Calculated properties

When an interstitial O defect in the near-interface region of an Al$_2$O$_3$/4H-SiC(0001) stack (0.4 Å into the amorphous Al2O3 from interface 2, the C face, (000-1), of 4H-SiC against Al2O3, bonded to 3 Si at charge +2, bonded to 2 Al + 1 C at charge -2, Fermi level at the VBM of 4H-SiC, against O2 molecules) is calculated with HSE (remark: one site in one model; includes a wider rearrangement of the stack; the defect moves or rebonds away from this site; its depth differs with its charge; not checked against measurements), the E$_{form}$(q = +2) is -4.74 eV and the E$_{form}$(q = +1) is -2.71 eV. We ran HSE on a substitutional boron impurity at the silicon site next to sodium at an interstitial site (B$_{\mathrm{Si}}$–Na$_{\mathrm{i}}$) in α-quartz SiO$_2$ in P3$_2$21, #154 (in its lowest form at each charge) (remark: not checked against measurements) and found that its change in defect formation energy at -1.5% volumetric strain under hydrostatic deformation, charge state 0 is -12 meV, its change in defect formation energy at +1.5% volumetric strain under hydrostatic deformation, charge state 0 is 19 meV, its formation enthalpy change of the defect in charge state 0 with -2% equibiaxial strain in the (001) plane is 42 meV, its formation enthalpy change of the defect in charge state 0 with +2% equibiaxial strain in the (001) plane is 10 meV, its change in defect formation energy at -1% strain under uniaxial stress along [100] for charge state 0, most favorable orientation is -29 meV and its change in defect formation energy at +1% strain under uniaxial stress along [100] for charge state 0, most favorable orientation is -21 meV. When a single Ni adatom on Ti(0001) under 1.5% of biaxial tension is calculated with transition-state theory on RPBE (remark: not checked against measurements; the adatom is metastable, as it's lower once it enters or rearranges the surface; the prefactor is assumed, and may be tenfold off; only a scale, as the barrier is under 3 kT), the Γ$_{hop}$ per path in the easiest direction at 400 °C is 1.1e+12 s⁻¹. When cleavage along a (111) plane doped with Y at Ir sites in Ir in Fm$\bar{3}$m, #225 (3.91 Y per nm² or 1 per 4 primitive cells of the plane, neutral cell, cut between atomic planes 2.22 Å apart) is calculated with r²SCAN (remark: this method missed its lab check), the E$_{seg}$ per Y atom (bulk → relaxed cleavage surface, negative values weaken cohesion) is -1.84 eV and the relative shift of the relaxed separation work from the pure-crystal value is -22.9 %. When the elementary step Si$_2$Cl$_6$* → SiCl$_2$SiCl$_3$* + Cl* on CoSi$_2$(111) (Si termination) with CO pre-adsorbed at 3.6 per nm² (1.12 nm² cell) is calculated with rev-vdW-DF2, the length of the breaking Si-Cl bond in the transition state is 2.47 Å, the ν$_{imag}$ of the transition state (magnitude, slab frozen) is 132 cm⁻¹, the Bader charge on the adsorbate in the transition state (net) is -0.33 e and the ZPE correction to E$_a$,fwd is -0.03 eV. We ran optB88-vdW//rev-vdW-DF2 on AlH(CH$_3$)$_2$* ⟶ AlH(CH$_3$)* + CH$_3$* on Al/Rh-terminated RhAl(110) with a CH$_2$CHCH$_2$ areal density of 3.0 per nm² (1.01 nm² cell) (remark: the same calculation in rev-vdW-DF2 missed its lab check on clean surfaces' barriers; the saddle has no imaginary mode on a rigid slab; the clean surface's value is doubtful) and found that its E$_{TS}$(covered) − E$_{TS}$(clean), both relative to the gas phase is 0.72 eV. When the ligand transfer F* + SiCl4 → Cl* + SiFCl3, which hands Cl to a top Zr atom (originally bonded to 5 F and 3 O; already with 2 Cl in place of as many F) on fluorinated m-ZrO$_2$($\bar{1}$11) with 18.0 F/nm² (1.33 nm² cell) is calculated with rev-vdW-DF2//r2SCAN+rVV10 (remark: r2SCAN+rVV10 missed its lab check on barriers; a higher saddle may lie on the way; a lower path may exist; the saddle may be that of another motion; the starting surface has a lower form; the surface is metastable, as it has a lower form), the intrinsic activation energy (relative to the adsorbed reactant) is 1.95 eV, the saddle-point energy relative to the separated reactants is 1.57 eV, the E$_a$,rev (from the adsorbed products) is 1.46 eV and the overall barrier height with desorption, max(E$_j$ − E$_i$) for state j after state i is 1.95 eV. We ran GGA-PBEsol on the band of the Ga-O stretch of O bonded to Ga and Si (mixed with the antisymmetric Si-O stretch of O bonded to Ga and Si; the higher in wavenumber of 2 such; one mode per cell) at the reacting site after the step O-H* + O-SiMe2(NMe2)* → (O)2SiMe2* + HNMe2 (earlier: SiMe2(NMe2)2 binds at O-H and loses NMe2 as HNMe2) on OH-terminated amorphous InGaZnO$_4$ (6.9 OH nm⁻²) (1.2 nm² cell) (remark: not checked against measurements; one small patch, and a learned potential made the glass; the product may have lower forms; rough, from few k-points) and found that its integrated IR absorption intensity per cell, summed over both in-plane polarisations is 15 km/mol. When a substitutional tantalum impurity at the hafnium site next to an oxygen-site vacancy (Ta$_{\mathrm{Hf}}$–V$_{\mathrm{O}}$) in HfZrO$_4$ in Pc, #7 (polar orthorhombic phase, Hf and Zr in alternate (001) planes, charge -2, spin 1/2, on the O site with 1 Hf and 2 Zr at a mean 2.11 Å, about C1 symmetry, nucleus: O with 2 Hf at 2.13 to 2.24 Å and 2 Zr at 2.16 to 2.24 Å, 5.15 Å from the atom with the most spin) is calculated with r2SCAN on HSE06 geometries (remark: in a test radical the isotropic part was over 25% off the all-electron value), the Fermi contact hyperfine coupling a$_{iso}$ of ¹⁷O is -8.84 MHz and the anisotropic part b of the ¹⁷O hyperfine interaction (A∥ = a$_{iso}$ + 2b) is -1.46 MHz. When the Rh(hfac)(CO)$_2$* → Rh(hfac)(CO)* + CO* step on a rhodium(111) surface precovered with 23.5 boron atoms per nm² (1.57 nm² cell, hfac: hexafluoroacetylacetonate) is calculated with harmonic transition-state theory on r2SCAN+rVV10//rev-vdW-DF2 (remark: the same calculation in rev-vdW-DF2 missed its lab check on clean surfaces' barriers; the layer has a lower arrangement that the search missed; the barrier may be too high, as the path starts above the reactants' lowest state; the surface itself rearranges; the search may have missed a lower arrangement of the layer; the slab's lower magnetic state isn't used; may be too fast, as any rise to the separated fragments isn't counted), the common logarithm of the reaction probability per molecule striking the surface from the gas at 300 °C is 0.0. We ran r2SCAN+rVV10//rev-vdW-DF2 on the reaction Ti(CH3)Cl3* → TiCl3* + CH3* on Al-terminated Al3Ti(110) precovered with 17.1 H per nm² (1.4 nm² cell) (remark: the same calculation in rev-vdW-DF2 missed its lab check on clean surfaces' barriers; the saddle has no imaginary mode on a rigid slab; the layer rearranges into a higher form than its reference, and a lower one may exist; the search may have missed a lower arrangement of the layer; it binds differently on the clean surface) and found that its E$_{TS}$(covered) − E$_{TS}$(clean), both relative to the gas phase is 0.70 eV. When Zr randomly substituted for W in W in Im$\bar{3}$m, #229 (3.0 per 100 lattice sites, atoms at rest, averaged over directions) is calculated with r2SCAN + Kubo-Greenwood on PBEsol geometries (remark: the extrapolation to zero broadening is over 20% unsure; spin-orbit coupling, which is left out, would probably raise it), the residual (zero-temperature) resistivity is 3.9 micro-ohm cm and the residual resistivity per unit defect concentration is 1.3 μΩ cm per % of sites. We ran ωB97M-V//r2SCAN+rVV10 on SiH$_3$(NiPr$_2$) on the fluorinated (111) surface of bixbyite In$_2$O$_3$ carrying 3.4 bridging F atoms per nm² (coverage 0.56 per nm², intact) (remark: not checked against measurements; at best metastable, as a reacted form is lower in r2SCAN+rVV10; a bond of the surface opens) and found that its adsorbate binding energy E$_b$ (more negative = stronger binding) is -1.10 eV. We ran HSE on an O atom (bonded to 1 Zn at 1.94 Å and 3 In at 2.13 to 2.21 Å; 3.2 Å from the defect's centre; 3.0 Å into the amorphous InGaZnO4 from the interface) at an O vacancy with added N (charge -1; 0.1 Å into the amorphous InGaZnO4 from the interface) in a stack of amorphous Al2O3 on amorphous InGaZnO4 (remark: one small model of the interface; includes a wider rearrangement of the stack) and found that its ground-state intrinsic atomic orbital (IAO) charge on the oxygen atom is -0.95 e. When an O atom (bonded to 2 In and 1 Ga; to 1 In and 2 Ga without the defect; 2.41 Å from the defect) at an O vacancy (charge +2; the missing O was bonded to 1 In and 2 Ga; nearest metals Ga at 2.4 Å, Ga at 2.6 Å, In at 2.6 Å, In at 3.0 Å and Ga at 3.1 Å) in amorphous In-Ga-O with In:Ga = 1:5 is calculated with r²SCAN (remark: such values missed their lab check; a learned potential made the glass; includes a lasting rearrangement of the glass), the ¹⁷O quadrupolar coupling constant C_Q is 4.95 MHz and the electric-field-gradient (EFG) asymmetry η is 0.12. We ran r2SCAN+rVV10 on a free-standing 6-cation-layer film of BCT-AlN (P42/mnm) with (100) faces (indexed on a 5.3 × 5.3 × 3.1 Å cell, 2×1 cell, with 2 H2O taken up on each face per 33 Å² cell) (remark: not checked against measurements) and found that its E − E(bulk P63mc wurtzite + free H$_2$O) at 0 K is -83.7 meV per cation and its parent bulk energy referenced to wurtzite (P63mc) is 71.5 meV per cation. When an O atom (bonded to N of the surface) of reacted O2 (split into O (on N) and O (on Si)) on a-Si$_2$N$_2$O whose surface holds 1.7 NH$_2$, 3.4 OH and 3.4 NH per nm² (coverage 0.85 per nm²) is calculated with PBEsol ΔSCF on r2SCAN+rVV10 geometries (remark: its lab check passed, but had no case like this; one small patch, and a learned potential made the glass; the surface is metastable, as it has a lower form; other products may be lower; less sure, as electrons probably drifted into a level that the hole pulls down), the O 1s core-level binding energy (CLBE, from the surface's pre-adsorption vacuum level, aligned to one measured peak) is 537.87 eV and the XPS chemical shift of O 1s from the substrate component is 1.52 eV. When carbon at a substitutional site next to platinum at a substitutional site (C$_{\mathrm{Si}}$–Pt$_{\mathrm{Si}}$) in Si (in its lowest form at each charge) is calculated with r²SCAN, the defect relaxation volume in charge state -1 at E$_F$ = E$_{VBM}$ is -27.5 Å³, the trace of the relaxation volume tensor for q = -1, E$_F$ at the CBM is -24.6 Å³, the lowest (most negative or least positive) strain derivative of the formation energy among defect orientations, (001) biaxial tension, charge state -1, Fermi level at the valence band maximum is 185 meV/%, the biaxial strain coefficient of the defect formation energy ((001) plane, tensile positive), highest value over all orientations, charge state -1, Fermi energy at the valence-band edge is 262 meV/%, the rate of change of the formation energy with uniaxial-stress tensile strain along [110], q = -1, Fermi energy at the valence band edge, lowest value over orientations is 46 meV/% and the strain coefficient of the formation energy (tension positive) for uniaxial loading along [110] with free lateral relaxation, most positive over orientations, charge -1, Fermi level at E$_V$ is 193 meV/%. We ran rev-vdW-DF2//r2SCAN+rVV10 on the reaction As4(g) → As4* (adsorption of a growth species) on unpassivated clean InSb(110) surface (1.80 nm² cell) (remark: not checked against measurements) and found that its adsorbate binding energy E$_b$ (negative if bound) is -0.74 eV. We ran r2SCAN+rVV10 on a 6-atom Rh cluster on bare α-MoO3(010) (lowest form found, unreacted with the surface) (remark: this method missed its lab check; includes a change of depth between the clusters) and found that its ΔE of fission into supported clusters of size 4 and 2 is 0.34 eV. We ran PBEsol on HSE06 geometries on Sc on Mg's site next to a vacancy of Mg in MgO in Fm-3m (charge +1, spin 1, about C2v symmetry, nucleus: O with 5 Mg at 2.12 to 2.23 Å, with the most spin, mean of 2 alike) (remark: HSE06, which gave the structure, may spread the hole too far) and found that its Fermi contact hyperfine coupling a$_{iso}$ of ¹⁷O is -11.4 MHz, its anisotropic part b of the ¹⁷O hyperfine interaction (A∥ = a$_{iso}$ + 2b) is -32.6 MHz, its ¹⁷O quadrupole coupling constant is -7.52 MHz and its net unpaired spin inside the atomic Voronoi polyhedron is 0.483 electrons. When a surface O atom (bonded to H and 2 La, and to Si of the adsorbate; donating an H bond to O; 0.2 Å above the adsorbate-free surface's top heavy atom) beside the adsorbed product of the step O-H* + Si2Cl6 → O-Si(SiCl3)Cl2* + HCl (SiCl3 = trichlorosilyl) on hydroxylated hexagonal La2O3(0001), with 10.0 OH per nm² (coverage 0.83 per nm²) is calculated with r2SCAN ΔSCF on r2SCAN+rVV10 geometries (remark: its lab check passed, but had no case like this; one of several forms of this termination; the surface is metastable, as it has a lower form; the substrate's O line converged slowly; the product may have lower forms; a little less sure, as it converged slowly), the XPS chemical shift of O 1s from the substrate component is 3.25 eV and the core-hole screening contribution to the O 1s BE shift relative to the substrate signal is 1.23 eV. When a substitutional platinum impurity at the silicon site (Pt$_{\mathrm{Si}}$) in Ni$_2$Si in Pnma, #62 (rich limits set by the pure elements or spontaneous vacancies, ignoring other compounds) is calculated with PBEsol on r2SCAN geometries (remark: not checked against measurements), the heat of solution of bulk platinum at the Ni-rich limit is 0.21 eV and the heat of solution of bulk platinum at the Si-rich limit is 2.09 eV. When Ti substituting for Cu at the coincidence interface of Al-terminated θ-CuAl$_2$(001) with TiN(001) (one solute atom per 0.72 nm², matched at 1:4 surface cells, rotated by 0°, TiN strained by 0.3% and 0.3%) is calculated with RPBE (remark: the same calculation in r2SCAN missed its lab check; an idealized interface, with no sites tried inside the TiN; may depend strongly on the coverage), the ΔW$_{sep}$ per solute atom (Rice-Wang), solute on the TiN fracture surface, negative for embrittlement is 2.64 eV. When C on Si's site next to Hf on Si's site in β-Si3N4 in P63/m (charge -1, spin 1/2, about Cs symmetry, nucleus: Si with 4 N at 1.73 to 1.78 Å, 2.89 Å from the atom with the most spin, mean of 2 alike) is calculated with DD-PBE0 on HSE06 geometries (remark: the isotropic part lacks core polarization), the isotropic hyperfine interaction with the ²⁹Si nucleus is -42.7 MHz and the ²⁹Si anisotropic hyperfine parameter b (with A∥ = a + 2b) is -3.20 MHz. We ran LAK with a full core hole on r2SCAN geometries on an O atom (neighbours Ga at 1.82 Å (which has 4 O), Ga at 1.88 Å (4 O), Zn at 2.03 Å (5 O); 3.13 Å from the defect) at an O vacancy (charge 0; the missing O was bonded to 2 Ga and 1 Zn; nearest metals Ga at 1.6 Å, Ga at 1.9 Å, Zn at 2.6 Å, Ga at 3.0 Å and Ga at 3.1 Å) in amorphous multicomponent oxide with In, Ga and Zn cations in a mole ratio of 1:2:1 (remark: such values missed their lab check; a learned potential made the glass) and found that its O K-edge XAS onset shift vs. the same atom in the defect-free structure is -0.37 eV and its shift in the center of gravity of the O K-edge absorption relative to the same atom without the defect is 0.15 eV. We ran r2SCAN ΔSCF on an O atom (bonded to 1 Al at 1.81 Å and 2 Hf at 1.96 to 2.12 Å; bonded to the added Al; 2.0 Å into the monoclinic HfO2(001) from the electrode's outer plane) at Al on Ta's site (0.3 Å outside the electrode's outer plane) in a stack of TaN(001)/m-HfO$_2$(001)/TaN(001) MIM structure (remark: atoms' shifts narrowly missed their lab check; one small model of the interface; the stack has a lower, rebuilt form; includes a wider rearrangement of the stack; the oxide's binding energies are probably too high) and found that its O 1s BE (vs. E$_F$, calibrated to one measured line) is 532.12 eV. When gallium on the phosphorus site (Ga$_{\mathrm{P}}$) in GaP (net spin 1 μB at charge -1 and 0 μB at charge -2) is calculated with DD-r2SCAN (remark: such barriers missed their lab check, and real ones can be far lower), the classical barrier for electron capture at charge state -1 (configuration-coordinate diagram) is 0.54 eV, the electron capture barrier from Marcus theory (initial charge state -1) is 0.66 eV and the Marcus barrier for hole capture in charge state -2 is 0.86 eV. We ran ωB97M-V with measured sublimation enthalpies and rev-vdW-DF2's formation energy of the solid on the reaction Ni(tmeda)Cl2(g) + 5/3 Al(CH3)3(g) → NiAl(s) + 2/3 AlCl3(g) + tmeda(g) + 5/2 C2H4(g) + 5/2 H2(g) (tmeda: tetramethylethylenediamine) (remark: this method missed its lab check) and found that its Δ$_r$H(298 K) is 0.42 eV. When oxygen at an interstitial site (O$_{\mathrm{i}}$) in NbSi$_2$ in P6$_2$22, #180 (most stable site, O next to 2 Si) is calculated with r²SCAN, the lowest of the three local vibrational mode energies of O (host atoms fixed) is 39 meV, the ħω_2 of O in the frozen host (ω$_1$ ≤ ω$_2$ ≤ ω$_3$) is 41 meV and the highest O vibrational frequency ħω in the rigid-lattice approximation is 95 meV. When bulk SnO$_2$ (P42/mnm) in which I substitutes for 2.08 mol% of the O (dopant density 1.1×10²¹ cm⁻³) (periodic array of neutral dopants, at the undoped r2SCAN lattice, a competing form, site symmetry mm2) is calculated with r²SCAN (remark: not checked against measurements), the energy relative to the preferred form with site symmetry m is 0.24 eV, the average I nearest-neighbor distance is 2.526 Å, the shortest bond length around I is 2.472 Å, the longest bond length around I is 2.553 Å and the displacement Δr of I relative to the host lattice site is 0.11 Å. When a Zn atom (bonded to 4 O; 3.91 Å from the defect) at an O vacancy holding two H (charge +2; as one H on metal and a hydroxyl; the missing O was bonded to 2 Ga and 1 Zn; nearest metals Zn at 1.7 Å, Ga at 1.8 Å, Ga at 3.0 Å, Ga at 3.1 Å and Ga at 3.6 Å) in amorphous Ga-Zn-O with Ga:Zn = 1:1 is calculated with r²SCAN (remark: such values missed their lab check; a learned potential made the glass; includes a lasting rearrangement of the glass), the ⁶⁷Zn quadrupole coupling C_Q (eQV_zz/h) is -20.0 MHz and the electric-field-gradient (EFG) asymmetry η is 0.54.